Computed values

formula  symmetry  case  theory  result
Ag2CuPO4  C2/c, No. 15  -  r2SCAN+rVV10  average volume per atom 12.9 Å3/atom
KLiLa5MoTc4O18  P1, No. 1  -  HSE06  maximum local moment m_max 1.62 Bohr magnetons; μ_0M_s 0.09 T; FM stabilisation energy against the most favourable competing order -199 meV per magnetic atom
Ca3Zn2O5  Pmn21  -  r2SCAN  formation energy with respect to competing phases 18 meV per atom; atomization energy per atom 4.91 eV per atom
Fe2PdS4  Cmm2, No. 35  -  r2SCAN+rVV10  density ρ 4.54 g cm⁻³; formation energy with respect to competing phases 82 meV per atom; atomization energy per atom 4.25 eV per atom; DOS at EF 0.20 per eV per atom
NiAuTe  C2/m  -  r2SCAN  formation energy -0.09 eV per atom
ScRhP  P4/nmm, No. 129  -  r2SCAN  shear modulus of elasticity 52 GPa; modulus of elasticity 141 GPa
LaCuO3  R-3c, No. 167  -  HSE06  HSE06-calculated average altermagnetic (AM) splitting of opposite-spin bands 0.039 eV
Be5Te3Se2  I-4m2, No. 119  -  r2SCAN  net spin moment 0.00 μ_B/atom
Zr5Pb3O  P6_3/mcm, No. 193  -  r2SCAN  computed band gap 0.00 eV
orthorhombic copper germanide  -  non-spin-polarized  r2SCAN  average volume per atom 12.4 Å3/atom
InGa5N4  R-3m, No. 166  -  r2SCAN  density ρ 6.19 g cm⁻³; formation energy with respect to competing phases 249 meV per atom; atomization energy per atom 3.85 eV per atom; DOS at EF 0.48 per eV per atom
SrY6HfN8  Fm-3m, No. 225  -  r2SCAN  average volume per atom 14.6 Å3/atom
ScTeI7  P-1, No. 2  -  r2SCAN  formation energy -0.72 eV per atom
LiAsN2  I-42d, No. 122  -  diffusion Monte Carlo on cohesion (with LDA's fixed nodes)  DMC atomization energy per atom 3.85 eV per atom
MnCoIr2  P4/mmm  -  r2SCAN  net spin moment 0.34 μ_B/atom
LaMg2H7  P4_12_12, No. 92  -  r2SCANh  formation energy -0.45 eV per atom